DFT results

At the LDA level, the (010) Pt2GeSi surface in #11 (thickness t = 5.5 Å) shows a density of states within about 0.2 eV of the Fermi energy of 0.469 states/eV per atom. According to PBE+rVV10L, a freestanding sheet of ZrSnS2Se2 in #10 (2L) (remark: doubtful) has a density of states within about 0.2 eV of the Fermi energy of 0.141 states/eV per atom. According to PBE+D3(BJ), aluminum antimonide in #166 has a density of states within about 0.2 eV of the Fermi energy of 0.430 states/eV per atom and a Fermi-surface average of v_F of 11.13 10⁵ m/s. According to LDA, AgCu2Sn in Cmcm (remark: doubtful) has a density of states within about 0.2 eV of the Fermi energy of 0.277 states/eV per atom. According to PBEsol, the (11-20) RuPt surface in #187 (thickness t = 9.6 Å) has a density of states within about 0.2 eV of the Fermi energy of 1.521 states/eV per atom. At the PBE level, the (010) surface of YHfCoNi in Pmc21 (15.4 Å film) shows a density of states within about 0.2 eV of the Fermi energy of 0.819 states/eV per atom. According to PBEsol, a (010) slab of TiPtSi2 (thickness ≈ 11 Å, indices referred to the ordered cell, Al substituted for the outermost Si) has a density of states within about 0.2 eV of the Fermi energy of 0.746 states/eV per atom. According to PBEsol, the (110) beta-strontium disilicide surface (thickness t = 7.8 Å) has a density of states within about 0.2 eV of the Fermi energy of 0.485 states/eV per atom. At the PBEsol level, the (001) Au4Ag surface in #71 (thickness t = 7.4 Å) shows a density of states within about 0.2 eV of the Fermi energy of 0.295 states/eV per atom. According to AM05, the (001) rutile vanadium dioxide surface in #136 (thickness t = 4.2 Å) has a density of states within about 0.2 eV of the Fermi energy of 0.385 states/eV per atom, a spin polarization near the Fermi level of 95.29 % and a highest spin magnetic moment among all atomic sites of 0.570 μB. At the PBE level, the (10-10) TiNbC2 surface in #166 (thickness t = 4.5 Å) shows a density of states within about 0.2 eV of the Fermi energy of 0.714 states/eV per atom. At the r2SCAN level, the (110) AuLiGa surface in #216 (thickness t = 14.9 Å) shows a density of states within about 0.2 eV of the Fermi energy of 0.436 states/eV per atom. According to LDA, the (010) W5Mo surface in #65 (thickness t = 9.0 Å) (remark: doubtful) has a density of states within about 0.2 eV of the Fermi energy of 0.852 states/eV per atom. According to rSCAN, the (110) face-centered cubic hafnium surface (thickness t = 14.0 Å) has a density of states within about 0.2 eV of the Fermi energy of 1.201 states/eV per atom. According to PBE, the (10-10) surface of CuNiTe2 in P-3m1 (3.6 Å film) has a density of states within about 0.2 eV of the Fermi energy of 0.742 states/eV per atom. At the PBE level, a (0001) film of Co (about 14 Å thick, with Ir for the outermost Co) shows a density of states within about 0.2 eV of the Fermi energy of 1.032 states/eV per atom, a spin polarization near the Fermi level of -34.29 % and a highest spin magnetic moment among all atomic sites of 1.729 μB. According to PBEsol, a (111) slab of nickel (≈10 Å thick, Ni → Co substitution at the outermost Ni sites) has a density of states within about 0.2 eV of the Fermi energy of 1.268 states/eV per atom, a spin polarization near the Fermi level of -73.77 % and a highest spin magnetic moment among all atomic sites of 1.776 μB. At the LDA (VWN) level, the (110) ZrTiN2 surface in #123 (thickness t = 11.0 Å) shows a density of states within about 0.2 eV of the Fermi energy of 0.421 states/eV per atom. According to PBE, the (10-10) cobalt digermanide surface in #164 (thickness t = 13.1 Å) has a density of states within about 0.2 eV of the Fermi energy of 0.610 states/eV per atom. According to PW91, the (0001) hcp metallic lead surface in #194 (thickness t = 17.5 Å) has a density of states within about 0.2 eV of the Fermi energy of 0.516 states/eV per atom. At the PBE level, a (100) slab of Pd3In (film thickness ca. 8 Å, Miller indices {110} in the underlying tetragonal lattice, Ta substitution at the outermost In positions) shows a density of states within about 0.2 eV of the Fermi energy of 0.631 states/eV per atom. According to PBEsol, the (110) surface of MoGeSi in C2/m (9.0 Å film) has a density of states within about 0.2 eV of the Fermi energy of 0.532 states/eV per atom. According to PBEsol, Ti2NO in #166 has a density of states within about 0.2 eV of the Fermi energy of 0.404 states/eV per atom and a Fermi-surface average of v_F of 5.362 10⁵ m/s. According to PBEsol, the (11-20) dibarium nitride surface in #166 (thickness t = 3.9 Å) (remark: doubtful) has a density of states within about 0.2 eV of the Fermi energy of 0.495 states/eV per atom. According to PBE, the (001) surface of Li9Al4 in C2/m (15.5 Å film) has a density of states within about 0.2 eV of the Fermi energy of 0.270 states/eV per atom. At the LDA (VWN) level, 2H-vanadium disulfide shows a density of states within about 0.2 eV of the Fermi energy of 0.984 states/eV per atom and a highest spin magnetic moment among all atomic sites of 0.006 μB. According to LDA, the (11-20) Al2NP surface in #166 (thickness t = 4.7 Å) has a density of states within about 0.2 eV of the Fermi energy of 0.317 states/eV per atom. At the revPBE level, the (111) L12 VPt3 surface (thickness t = 8.9 Å) shows a density of states within about 0.2 eV of the Fermi energy of 1.151 states/eV per atom, a spin polarization near the Fermi level of 60.29 % and a highest spin magnetic moment among all atomic sites of 1.204 μB. At the PBE level, the (100) TiFe3Co2 surface in #65 (thickness t = 8.0 Å) (remark: doubtful) shows a density of states within about 0.2 eV of the Fermi energy of 0.865 states/eV per atom, a spin polarization near the Fermi level of -42.78 % and a highest spin magnetic moment among all atomic sites of 2.700 μB. According to PBE, a (10-10) film of PtTe2 (about 10 Å thick, with S for the outermost Te) has a density of states within about 0.2 eV of the Fermi energy of 0.621 states/eV per atom. At the PBE level, Heusler TiRu2Al in #225 shows a density of states within about 0.2 eV of the Fermi energy of 0.880 states/eV per atom and a Fermi-surface average of v_F of 3.371 10⁵ m/s. According to PBE+D3(BJ), a freestanding sheet of TaSnSe4 in #10 (1-layer) has a density of states within about 0.2 eV of the Fermi energy of 0.421 states/eV per atom.